Relaxed structures from a DFT study of W substituting for Ni at the coincidence interface of NiAl(110) with N-terminated wurtzite AlN(000-1)

They can include metastable forms and reference structures, such as a clean host or a free molecule. Learned potentials proposed many of the starting structures, and made any amorphous part.

A periodic cell (Al98N44Ni53W), relaxed in r2SCAN with the first 38 atoms held:
196
Lattice="0 8.0993 0 -11.4542 0 0 0.2327 -0.3445 24.4566" pbc="T T T"
N -10.831 3.317 20.547
N -6.683 7.758 20.545
N -9.78 0.406 20.621
N -1.451 1.138 20.65
N -4.585 1.871 20.622
N -7.696 2.583 20.568
N -2.509 4.079 20.589
N -5.62 4.825 20.615
N -8.712 5.543 20.612
N -0.382 6.274 20.596
N -3.549 7.023 20.559
Al -2.155 5.847 21.09
Al -3.206 0.655 21.216
Al -6.334 1.389 21.159
Al -9.443 2.183 21.192
Al -1.115 2.923 21.241
Al -10.458 5.036 21.162
Al -5.301 6.611 21.161
Al -0.059 -0.08 21.291
Al -4.247 3.633 21.283
Al -7.349 4.309 21.256
Al -8.4 7.311 21.261
Ni -6.362 7.704 23.45
Ni -9.267 3.592 23.529
Ni -3.523 7.71 23.565
Al -10.706 1.596 23.739
Al -7.821 1.606 23.709
Al -4.938 1.633 23.685
Al -2.098 1.623 23.724
Ni -6.432 3.643 23.675
Ni -0.684 3.629 23.657
Ni -3.584 3.658 23.727
Al -7.819 5.661 23.746
Ni -9.199 7.661 23.707
Ni -0.631 7.693 23.741
Al -10.674 5.668 23.791
Al -4.978 5.652 23.759
Al -2.094 5.662 23.805
Al -10.909 3.978 1.218
Al -8.067 3.978 1.221
Al -8.015 8.032 1.218
Al -5.204 8.045 1.176
Al -2.358 8.04 1.228
Ni -9.473 1.934 1.26
Ni -6.617 1.981 1.259
Ni -3.778 1.983 1.28
Ni -0.91 1.954 1.286
Al -5.207 3.991 1.262
Al -2.335 3.992 1.25
Ni -9.454 6.009 1.316
Ni -6.624 5.995 1.331
Ni -3.793 6.019 1.298
Ni -0.893 6.014 1.299
Al -10.905 8.03 1.263
Ni -9.486 3.987 3.237
Ni -6.596 8.043 3.241
Ni -3.771 8.046 3.24
Al -10.933 1.967 3.264
Al -8.045 1.964 3.264
Al -5.181 1.967 3.267
Al -2.34 1.967 3.278
Ni -6.611 3.995 3.301
Ni -3.758 3.991 3.303
Ni -0.915 3.987 3.262
Al -10.923 6.012 3.297
Al -8.051 6.017 3.314
Al -5.179 6.019 3.328
Al -2.34 6.017 3.315
Ni -9.477 8.042 3.274
Ni -0.923 8.038 3.272
Ni -9.512 1.959 5.232
Ni -6.572 1.971 5.244
Al -10.934 -0.05 5.269
Al -8.039 -0.061 5.266
Al -5.169 -0.065 5.3
Al -2.349 -0.058 5.31
Ni -3.749 1.982 5.284
Ni -0.936 1.971 5.292
Al -10.929 3.995 5.267
Al -8.074 3.996 5.27
Al -5.175 4.005 5.333
Al -2.323 4.007 5.344
Ni -9.515 6.031 5.331
Ni -6.621 6.001 5.337
Ni -0.889 6.034 5.337
Ni -3.74 6.011 5.395
Al -8.048 1.97 7.162
Ni -9.518 -0.057 7.259
Ni -6.618 -0.082 7.283
Ni -0.867 -0.05 7.288
Al -10.949 1.998 7.276
Al -5.209 1.992 7.302
Ni -9.497 3.98 7.262
Ni -6.687 4.029 7.303
Ni -0.842 4.017 7.331
Al -8.085 6.033 7.325
Ni -3.745 -0.034 7.389
Al -2.302 1.985 7.356
Ni -3.767 4.029 7.423
Al -10.901 5.984 7.401
Al -5.195 6.032 7.373
Al -2.294 6.031 7.393
Ni -9.442 1.963 9.084
Al -8.07 0.07 9.234
Ni -6.772 2.08 9.194
Al -10.821 -0.033 9.333
Al -2.213 4.041 9.348
Al -5.312 -0.061 9.362
Al -2.156 -0.1 9.373
Ni -0.782 1.912 9.413
Ni -10.811 3.952 9.383
Al -8.257 4.025 9.385
Al -5.39 4.102 9.377
Ni -3.733 6.032 9.449
Ni -9.456 6.135 9.426
Ni -6.737 6.114 9.41
W -3.809 2.007 9.541
Ni -0.77 6.002 9.5
Ni -3.662 -0.096 11.159
Al -10.312 2.194 11.196
Ni -0.905 3.618 11.247
Ni -0.583 -0.125 11.31
Al -5.822 1.937 11.302
Ni -3.979 3.822 11.312
Ni -6.905 4.417 11.302
Al -10.733 5.384 11.306
Al -8.112 6.55 11.314
Al -2.233 5.92 11.421
Al -5.184 6.111 11.372
Al -2.329 1.813 11.645
N -9.548 2.154 12.98
N -6.277 1.453 13.075
N -8.364 7.257 13.056
N -0.093 -0.054 13.216
N -3.141 0.739 13.161
N -1.211 2.861 13.165
N -7.37 4.367 13.202
N -10.502 5.153 13.186
N -5.277 6.573 13.219
N -4.23 3.672 13.289
N -2.157 5.866 13.307
Al -9.787 0.375 13.618
Al -7.753 2.609 13.597
Al -10.884 3.365 13.689
Al -6.641 7.789 13.677
Al -4.55 1.911 13.778
Al -2.514 4.11 13.799
Al -5.633 4.798 13.788
Al -8.737 5.526 13.774
Al -0.416 6.326 13.807
Al -3.531 7.073 13.763
Al -1.387 1.094 13.873
N -7.721 2.585 15.548
N -9.769 0.382 15.556
N -10.831 3.333 15.598
N -8.743 5.543 15.646
N -6.669 7.769 15.588
N -1.442 1.127 15.716
N -4.575 1.862 15.657
N -2.484 4.077 15.696
N -5.627 4.81 15.677
N -0.4 6.283 15.693
N -3.539 7.043 15.666
Al -0.04 -0.06 16.242
Al -6.339 1.422 16.187
Al -9.445 2.133 16.169
Al -1.111 2.897 16.249
Al -4.243 3.63 16.234
Al -7.371 4.337 16.199
Al -10.481 5.086 16.226
Al -2.157 5.843 16.24
Al -5.296 6.577 16.205
Al -8.406 7.31 16.195
Al -3.203 0.689 16.264
N -0.065 -0.027 18.134
N -3.202 0.719 18.148
N -6.33 1.443 18.089
N -9.449 2.161 18.074
N -1.119 2.91 18.13
N -4.253 3.65 18.127
N -7.372 4.371 18.102
N -10.477 5.109 18.119
N -2.159 5.865 18.139
N -5.3 6.597 18.103
N -8.42 7.328 18.092
Al -9.78 0.418 18.719
Al -1.448 1.158 18.738
Al -4.59 1.9 18.713
Al -7.711 2.619 18.673
Al -10.824 3.347 18.672
Al -2.507 4.094 18.697
Al -5.63 4.835 18.703
Al -8.729 5.569 18.702
Al -0.396 6.308 18.694
Al -3.553 7.052 18.673
Al -6.679 7.783 18.66

A periodic cell (Al98N44Ni53W), relaxed in r2SCAN with the first 38 atoms held:
196
Lattice="0 8.0993 0 -11.4542 0 0 0.2327 -0.3445 24.4566" pbc="T T T"
N -10.831 3.317 20.547
N -6.683 7.758 20.545
N -9.78 0.406 20.621
N -1.451 1.138 20.65
N -4.585 1.871 20.622
N -7.696 2.583 20.568
N -2.509 4.079 20.589
N -5.62 4.825 20.615
N -8.712 5.543 20.612
N -0.382 6.274 20.596
N -3.549 7.023 20.559
Al -2.155 5.847 21.09
Al -3.206 0.655 21.216
Al -6.334 1.389 21.159
Al -9.443 2.183 21.192
Al -1.115 2.923 21.241
Al -10.458 5.036 21.162
Al -5.301 6.611 21.161
Al -0.059 -0.08 21.291
Al -4.247 3.633 21.283
Al -7.349 4.309 21.256
Al -8.4 7.311 21.261
Ni -6.362 7.704 23.45
Ni -9.267 3.592 23.529
Ni -3.523 7.71 23.565
Al -10.706 1.596 23.739
Al -7.821 1.606 23.709
Al -4.938 1.633 23.685
Al -2.098 1.623 23.724
Ni -6.432 3.643 23.675
Ni -0.684 3.629 23.657
Ni -3.584 3.658 23.727
Al -7.819 5.661 23.746
Ni -9.199 7.661 23.707
Ni -0.631 7.693 23.741
Al -10.674 5.668 23.791
Al -4.978 5.652 23.759
Al -2.094 5.662 23.805
Al -10.905 3.973 1.217
Al -8.068 3.973 1.225
Al -2.335 3.987 1.249
Al -8.016 8.032 1.219
Al -5.209 8.045 1.178
Al -2.36 8.04 1.226
Ni -9.466 1.931 1.266
Ni -6.617 1.977 1.268
Ni -3.787 1.981 1.296
Ni -0.912 1.951 1.289
Al -5.212 3.987 1.264
Ni -9.455 6.007 1.313
Ni -6.631 5.994 1.318
Ni -3.794 6.016 1.29
Ni -0.888 6.01 1.292
Al -10.902 8.029 1.26
Ni -9.486 3.982 3.249
Ni -6.607 8.03 3.243
Ni -3.775 8.039 3.245
Al -10.928 1.962 3.263
Al -8.045 1.958 3.284
Al -5.189 1.962 3.292
Al -2.342 1.964 3.282
Ni -6.622 3.987 3.307
Ni -3.763 3.989 3.306
Ni -0.905 3.977 3.255
Al -10.927 6.007 3.294
Al -8.056 6.01 3.315
Al -5.187 6.012 3.307
Al -2.331 6.011 3.291
Ni -9.477 8.037 3.277
Ni -0.918 8.038 3.256
Al -10.942 -0.058 5.272
Al -8.043 -0.06 5.273
Al -5.168 -0.06 5.294
Al -2.342 -0.058 5.298
Ni -9.533 1.957 5.25
Ni -6.581 1.968 5.303
Ni -3.728 1.979 5.316
Ni -0.923 1.961 5.282
Al -10.948 3.997 5.285
Al -8.08 3.992 5.288
Al -5.176 3.99 5.333
Al -2.3 3.997 5.33
Ni -9.537 6.028 5.324
Ni -6.602 5.993 5.315
Ni -3.73 6.005 5.322
Ni -0.912 6.037 5.326
Al -8.053 1.982 7.189
Ni -6.594 -0.073 7.283
Ni -9.532 -0.037 7.264
Ni -3.732 -0.019 7.35
Ni -0.891 -0.039 7.295
Al -10.978 1.997 7.29
Al -5.182 1.988 7.329
Ni -9.539 3.971 7.277
Ni -6.669 4.029 7.33
Ni -3.696 3.974 7.35
Al -8.136 6.025 7.266
Al -5.118 6.014 7.326
Al -2.317 1.968 7.388
Ni -0.886 3.996 7.407
Al -10.938 5.986 7.388
Al -2.304 6.022 7.386
Ni -9.469 1.94 9.084
Ni -6.747 2.144 9.21
Al -2.222 -0.064 9.347
Al -10.86 -0.037 9.338
Al -8.049 0.131 9.257
Al -5.169 3.977 9.319
Al -5.214 0.032 9.379
Ni -0.824 1.906 9.425
Ni -10.843 3.927 9.417
Al -2.32 3.949 9.406
Al -8.343 3.977 9.449
W -6.703 6.046 9.396
Ni -9.518 6.123 9.42
Ni -3.84 1.955 9.471
Ni -3.71 6.036 9.475
Ni -0.831 5.973 9.478
Ni -3.59 -0.061 11.207
Al -10.335 2.179 11.206
Ni -0.66 -0.066 11.293
Al -5.775 2.018 11.315
Ni -0.915 3.625 11.28
Ni -3.951 3.851 11.331
Ni -6.747 4.324 11.26
Al -10.766 5.413 11.303
Al -2.236 5.911 11.434
Al -5.161 6.215 11.425
Al -8.139 6.622 11.351
Al -2.427 1.908 11.516
N -9.548 2.159 12.982
N -3.16 0.763 13.122
N -6.263 1.451 13.072
N -8.376 7.268 13.088
N -0.098 -0.045 13.199
N -1.189 2.902 13.184
N -7.363 4.372 13.195
N -10.495 5.169 13.176
N -4.227 3.659 13.286
N -2.156 5.878 13.318
N -5.267 6.578 13.265
Al -9.799 0.387 13.632
Al -7.745 2.617 13.585
Al -10.871 3.381 13.697
Al -6.638 7.799 13.689
Al -1.399 1.127 13.813
Al -4.552 1.91 13.793
Al -2.509 4.116 13.802
Al -5.634 4.795 13.79
Al -8.73 5.522 13.783
Al -0.415 6.341 13.81
Al -3.522 7.091 13.77
N -7.717 2.584 15.547
N -9.774 0.388 15.563
N -10.823 3.343 15.604
N -6.67 7.773 15.597
N -1.448 1.136 15.68
N -4.573 1.863 15.666
N -2.487 4.084 15.699
N -5.62 4.808 15.68
N -8.74 5.545 15.651
N -0.397 6.289 15.694
N -3.532 7.054 15.671
Al -0.05 -0.047 16.231
Al -6.339 1.424 16.192
Al -9.442 2.138 16.171
Al -1.111 2.899 16.236
Al -4.24 3.632 16.242
Al -7.367 4.336 16.197
Al -10.479 5.093 16.232
Al -2.155 5.849 16.24
Al -5.292 6.58 16.202
Al -8.409 7.315 16.196
Al -3.194 0.697 16.265
N -0.068 -0.021 18.129
N -3.198 0.723 18.149
N -6.329 1.445 18.093
N -9.448 2.164 18.077
N -1.118 2.911 18.123
N -4.252 3.651 18.132
N -7.371 4.373 18.103
N -10.477 5.114 18.123
N -2.158 5.867 18.14
N -5.298 6.599 18.102
N -8.421 7.331 18.094
Al -9.782 0.42 18.716
Al -1.447 1.162 18.739
Al -4.589 1.901 18.713
Al -7.71 2.621 18.674
Al -10.824 3.35 18.67
Al -2.505 4.095 18.695
Al -5.629 4.838 18.702
Al -8.728 5.571 18.701
Al -0.396 6.314 18.693
Al -3.552 7.055 18.671
Al -6.678 7.785 18.659

A periodic cell (Al98N44Ni53W), relaxed in r2SCAN with the first 38 atoms held:
196
Lattice="0 8.0993 0 -11.4542 0 0 0.2327 -0.3445 24.4566" pbc="T T T"
N -10.831 3.317 20.547
N -6.683 7.758 20.545
N -9.78 0.406 20.621
N -1.451 1.138 20.65
N -4.585 1.871 20.622
N -7.696 2.583 20.568
N -2.509 4.079 20.589
N -5.62 4.825 20.615
N -8.712 5.543 20.612
N -0.382 6.274 20.596
N -3.549 7.023 20.559
Al -2.155 5.847 21.09
Al -3.206 0.655 21.216
Al -6.334 1.389 21.159
Al -9.443 2.183 21.192
Al -1.115 2.923 21.241
Al -10.458 5.036 21.162
Al -5.301 6.611 21.161
Al -0.059 -0.08 21.291
Al -4.247 3.633 21.283
Al -7.349 4.309 21.256
Al -8.4 7.311 21.261
Ni -6.362 7.704 23.45
Ni -9.267 3.592 23.529
Ni -3.523 7.71 23.565
Al -10.706 1.596 23.739
Al -7.821 1.606 23.709
Al -4.938 1.633 23.685
Al -2.098 1.623 23.724
Ni -6.432 3.643 23.675
Ni -0.684 3.629 23.657
Ni -3.584 3.658 23.727
Al -7.819 5.661 23.746
Ni -9.199 7.661 23.707
Ni -0.631 7.693 23.741
Al -10.674 5.668 23.791
Al -4.978 5.652 23.759
Al -2.094 5.662 23.805
Al -10.921 3.965 1.219
Al -8.081 3.965 1.219
Al -8.028 8.02 1.221
Al -5.213 8.033 1.178
Al -2.366 8.028 1.229
Ni -9.485 1.92 1.26
Ni -0.922 1.94 1.282
Ni -6.624 1.969 1.259
Ni -3.784 1.969 1.287
Al -5.213 3.978 1.261
Al -2.34 3.979 1.252
Ni -9.47 5.996 1.322
Ni -6.637 5.983 1.331
Ni -3.795 6.006 1.299
Ni -0.899 6.001 1.3
Al -10.915 8.017 1.265
Ni -9.518 3.957 3.24
Ni -6.618 8.01 3.242
Al -10.955 1.937 3.265
Al -8.069 1.932 3.254
Al -5.192 1.936 3.264
Al -2.354 1.939 3.285
Ni -6.634 3.967 3.29
Ni -3.763 3.964 3.309
Ni -0.928 3.959 3.267
Al -10.953 5.982 3.314
Al -8.076 5.985 3.315
Al -5.195 5.987 3.313
Al -2.341 5.987 3.32
Ni -9.509 8.01 3.285
Ni -3.777 8.01 3.252
Ni -0.938 8.017 3.268
Ni -9.54 1.911 5.221
Ni -6.609 1.916 5.216
Ni -3.769 1.931 5.3
Ni -0.96 1.924 5.289
Al -10.974 3.95 5.297
Al -8.088 3.949 5.256
Al -5.206 3.947 5.311
Ni -9.552 5.975 5.337
Ni -6.628 5.953 5.317
Ni -3.762 5.959 5.346
Al -10.972 7.995 5.289
Al -8.07 7.984 5.267
Al -5.19 7.99 5.298
Al -2.367 7.994 5.329
Al -2.34 3.952 5.366
Ni -0.932 5.983 5.397
Al -8.063 1.906 7.144
Ni -9.487 3.908 7.222
Al -10.97 1.934 7.258
Al -5.252 1.916 7.289
Ni -6.686 3.958 7.302
Al -8.103 5.969 7.301
Ni -9.547 7.974 7.271
Ni -6.637 7.955 7.279
Ni -0.916 7.979 7.349
Al -2.392 1.905 7.382
Ni -3.845 3.943 7.376
Ni -0.918 3.914 7.443
Al -10.936 5.896 7.428
Al -5.223 5.971 7.358
Al -2.346 5.953 7.424
Ni -3.786 7.992 7.39
Ni -9.442 1.902 9.055
Al -8.092 0.019 9.224
Ni -6.804 2.02 9.198
Al -5.342 -0.089 9.35
Ni -0.829 1.911 9.309
Al -10.872 -0.095 9.352
Al -2.243 -0.122 9.397
Ni -4.071 1.903 9.41
Ni -10.756 3.873 9.384
Al -2.499 3.891 9.365
Al -8.247 3.975 9.351
Al -5.372 4 9.371
Ni -3.816 5.989 9.448
Ni -9.444 6.103 9.409
Ni -6.761 6.053 9.369
Ni -0.82 5.88 9.524
Ni -3.788 7.882 11.154
Ni -0.564 0.455 11.317
Al -5.797 1.943 11.288
Al -10.016 2.158 11.256
W -0.866 3.391 11.306
Ni -4.025 3.8 11.342
Ni -6.895 4.329 11.287
Al -10.636 5.377 11.265
Al -8.082 6.514 11.309
Al -2.744 1.743 11.365
Al -2.303 5.846 11.382
Al -5.263 6.03 11.351
N -8.332 7.264 13.043
N -3.168 0.772 13.1
N -6.235 1.458 13.081
N -9.416 2.152 13.068
N -0.067 0.001 13.172
N -7.342 4.379 13.219
N -10.468 5.191 13.165
N -5.259 6.578 13.191
N -1.102 3 13.296
N -4.21 3.682 13.314
N -2.143 5.914 13.268
Al -9.75 0.382 13.639
Al -7.667 2.617 13.648
Al -10.751 3.392 13.737
Al -3.52 7.104 13.741
Al -6.615 7.801 13.668
Al -1.398 1.178 13.762
Al -4.536 1.93 13.791
Al -2.508 4.166 13.821
Al -5.612 4.815 13.796
Al -8.697 5.548 13.775
Al -0.401 6.373 13.773
N -9.746 0.391 15.567
N -1.433 1.152 15.649
N -7.675 2.599 15.585
N -10.775 3.356 15.629
N -8.721 5.56 15.647
N -3.521 7.066 15.646
N -6.646 7.782 15.585
N -4.551 1.878 15.667
N -2.47 4.11 15.705
N -5.604 4.83 15.682
N -0.382 6.306 15.665
Al -0.037 -0.03 16.214
Al -6.307 1.427 16.204
Al -9.408 2.142 16.185
Al -1.087 2.911 16.219
Al -4.224 3.647 16.242
Al -7.347 4.355 16.211
Al -10.461 5.115 16.233
Al -2.137 5.873 16.237
Al -5.273 6.596 16.206
Al -8.384 7.323 16.2
Al -3.172 0.709 16.252
N -0.059 -0.013 18.118
N -3.185 0.728 18.14
N -6.313 1.447 18.1
N -9.433 2.168 18.085
N -1.107 2.918 18.112
N -4.241 3.659 18.132
N -7.359 4.383 18.11
N -10.469 5.127 18.123
N -2.146 5.879 18.136
N -5.285 6.608 18.103
N -8.407 7.337 18.095
Al -9.773 0.425 18.716
Al -1.436 1.17 18.735
Al -4.574 1.907 18.714
Al -7.696 2.627 18.676
Al -10.815 3.357 18.667
Al -2.493 4.103 18.691
Al -5.618 4.845 18.706
Al -8.719 5.579 18.706
Al -0.387 6.325 18.694
Al -3.54 7.064 18.673
Al -6.667 7.789 18.664

A periodic cell (Al98N44Ni53W), relaxed in r2SCAN with the first 38 atoms held:
196
Lattice="0 8.0993 0 -11.4542 0 0 0.2327 -0.3445 24.4566" pbc="T T T"
N -10.831 3.317 20.547
N -6.683 7.758 20.545
N -9.78 0.406 20.621
N -1.451 1.138 20.65
N -4.585 1.871 20.622
N -7.696 2.583 20.568
N -2.509 4.079 20.589
N -5.62 4.825 20.615
N -8.712 5.543 20.612
N -0.382 6.274 20.596
N -3.549 7.023 20.559
Al -2.155 5.847 21.09
Al -3.206 0.655 21.216
Al -6.334 1.389 21.159
Al -9.443 2.183 21.192
Al -1.115 2.923 21.241
Al -10.458 5.036 21.162
Al -5.301 6.611 21.161
Al -0.059 -0.08 21.291
Al -4.247 3.633 21.283
Al -7.349 4.309 21.256
Al -8.4 7.311 21.261
Ni -6.362 7.704 23.45
Ni -9.267 3.592 23.529
Ni -3.523 7.71 23.565
Al -10.706 1.596 23.739
Al -7.821 1.606 23.709
Al -4.938 1.633 23.685
Al -2.098 1.623 23.724
Ni -6.432 3.643 23.675
Ni -0.684 3.629 23.657
Ni -3.584 3.658 23.727
Al -7.819 5.661 23.746
Ni -9.199 7.661 23.707
Ni -0.631 7.693 23.741
Al -10.674 5.668 23.791
Al -4.978 5.652 23.759
Al -2.094 5.662 23.805
Al -10.914 3.969 1.219
Al -8.075 3.969 1.221
Al -8.023 8.023 1.214
Al -5.208 8.037 1.169
Al -2.358 8.031 1.226
Ni -9.479 1.925 1.257
Ni -0.915 1.947 1.283
Ni -6.619 1.972 1.257
Ni -3.778 1.973 1.286
Al -5.208 3.981 1.263
Al -2.337 3.983 1.253
Ni -9.463 5.998 1.321
Ni -6.632 5.985 1.329
Ni -3.792 6.009 1.299
Ni -0.892 6.007 1.299
Al -10.91 8.02 1.264
Ni -9.505 3.965 3.246
Ni -6.608 8.021 3.225
Ni -3.773 8.018 3.231
Al -10.942 1.942 3.263
Al -8.058 1.943 3.252
Al -5.183 1.948 3.259
Al -2.344 1.944 3.281
Ni -6.623 3.975 3.299
Ni -3.757 3.972 3.321
Ni -0.916 3.958 3.262
Al -10.939 5.987 3.312
Al -8.063 5.991 3.316
Al -5.189 5.993 3.312
Al -2.332 5.991 3.313
Ni -9.491 8.015 3.274
Ni -0.926 8.017 3.27
Ni -9.52 1.93 5.218
Ni -6.588 1.947 5.208
Al -8.036 8.001 5.249
Ni -3.76 1.947 5.289
Ni -0.942 1.931 5.282
Al -10.952 3.968 5.293
Al -8.083 3.968 5.274
Al -5.18 3.965 5.344
Ni -9.533 5.996 5.338
Ni -6.61 5.952 5.322
Ni -3.752 5.979 5.335
Al -10.952 8.011 5.278
Al -5.191 8.005 5.272
Al -2.351 8.009 5.312
Al -2.335 3.967 5.361
Ni -0.921 5.993 5.382
Al -8.027 1.932 7.13
Ni -9.486 -0.09 7.225
Al -10.944 1.973 7.245
Ni -3.81 -0.079 7.309
Ni -0.889 -0.074 7.331
Al -5.227 1.95 7.292
Ni -9.488 3.958 7.276
Ni -6.682 3.98 7.327
Al -8.083 5.989 7.31
Ni -6.608 7.972 7.278
Al -2.378 1.944 7.357
Ni -0.92 3.942 7.397
Al -10.933 5.924 7.411
Al -5.199 5.98 7.365
Al -2.326 5.972 7.414
Ni -3.779 3.969 7.469
Ni -9.388 1.936 9.021
Al -2.375 -0.079 9.24
Al -8.042 0.018 9.22
Ni -6.774 2.04 9.198
Al -10.719 -0.055 9.266
Al -5.288 -0.069 9.343
Ni -0.823 1.861 9.261
Ni -4.004 1.972 9.406
Ni -10.863 3.858 9.405
Al -8.259 3.976 9.414
Al -5.364 4.022 9.379
Ni -3.774 5.931 9.45
Ni -9.469 6.039 9.415
Ni -6.75 6.064 9.378
Al -2.253 3.904 9.48
Ni -0.76 6.087 9.528
Ni -3.685 7.932 11.109
Al -10.134 2.14 11.197
W -0.671 0.175 11.299
Al -5.765 1.933 11.285
Ni -4.014 3.844 11.306
Ni -6.858 4.368 11.294
Al -10.77 5.194 11.29
Al -8.126 6.49 11.303
Ni -0.842 3.121 11.367
Al -2.278 5.895 11.374
Al -5.236 6.133 11.356
Al -2.724 1.831 11.452
N -9.47 2.158 13.027
N -8.355 7.254 13.039
N -6.26 1.458 13.071
N -0.087 -0.019 13.188
N -3.215 0.776 13.162
N -7.356 4.379 13.208
N -10.486 5.167 13.173
N -5.277 6.572 13.214
N -1.125 2.971 13.325
N -4.213 3.672 13.289
N -2.156 5.894 13.265
Al -9.732 0.39 13.631
Al -7.706 2.619 13.617
Al -10.817 3.378 13.729
Al -3.543 7.095 13.749
Al -6.631 7.796 13.666
Al -1.461 1.212 13.814
Al -4.574 1.933 13.812
Al -2.499 4.137 13.809
Al -5.619 4.807 13.783
Al -8.721 5.534 13.775
Al -0.415 6.308 13.797
N -9.762 0.388 15.554
N -7.697 2.593 15.566
N -10.788 3.348 15.636
N -8.732 5.555 15.646
N -6.662 7.78 15.584
N -1.444 1.136 15.678
N -4.572 1.879 15.682
N -2.486 4.103 15.707
N -5.616 4.819 15.675
N -0.393 6.298 15.672
N -3.533 7.055 15.655
Al -0.045 -0.039 16.227
Al -6.329 1.426 16.204
Al -9.423 2.14 16.183
Al -1.098 2.91 16.224
Al -4.237 3.646 16.248
Al -7.359 4.347 16.203
Al -10.467 5.102 16.237
Al -2.154 5.862 16.243
Al -5.288 6.586 16.201
Al -8.396 7.317 16.197
Al -3.194 0.7 16.259
N -0.063 -0.018 18.123
N -3.195 0.724 18.145
N -6.325 1.445 18.1
N -9.44 2.162 18.083
N -1.115 2.915 18.116
N -4.249 3.658 18.137
N -7.367 4.379 18.105
N -10.474 5.123 18.125
N -2.152 5.876 18.139
N -5.294 6.604 18.101
N -8.415 7.334 18.093
Al -9.777 0.422 18.719
Al -1.444 1.166 18.735
Al -4.584 1.905 18.714
Al -7.704 2.624 18.677
Al -10.821 3.352 18.667
Al -2.499 4.099 18.694
Al -5.626 4.842 18.706
Al -8.724 5.575 18.705
Al -0.392 6.32 18.697
Al -3.549 7.06 18.673
Al -6.674 7.787 18.663
